## In7N2P3As2 in Cm, no. 8, Sn_As (site 1 of 2), with 25% tin
B3LYP results
theoretical gap between filled and empty levels: 0.000 eV

## ordered ZnS0.1Te0.9 in Cm, no. 8, I_Te (site 9 of 9), with 5.56% iodine
HSE results
remark: doubtful
net spin moment of the cell: 0.000 μB
largest spin moment on one atom: 0.000 μB

## ordered WSe0.5Te1.5 in P2/m, no. 10, free-standing 2D crystal, 1 monolayer
r²SCAN+rVV10 results
remark: doubtful
electron affinity: 3.83 eV

## Al2Mg2CaN4 in Cm, no. 8, O_N (site 3 of 4), with 3.12% oxygen
r²SCAN results
lattice constant a: 11.29 Å
lattice constant b: 3.270 Å
lattice constant c: 8.033 Å
mean distance from the doped site to its 4 nearest neighbours: 2.020 Å
change in volume per atom: 0.552 %

## CrPt4 in I4/m
GGA-PBEsol results
bulk modulus: 260 GPa

## Y2C (diyttrium carbide), (10-11)-oriented film, ~9 Å thick, outermost Y replaced by Lu
r²SCAN results
work function: 3.01 eV

## MgCaSbI in R-3m, no. 166, free-standing 2D crystal, 2 monolayers
r²SCAN+D3(BJ) results
hole mass (harmonic mean over directions): 0.327 m_e

## Ag6YMg5 in P2/m, no. 10, In_Mg (site 1 of 3), with 20% indium
GGA-PBEsol results
density of states within about 0.4 eV of the Fermi level: 0.283 states/eV per atom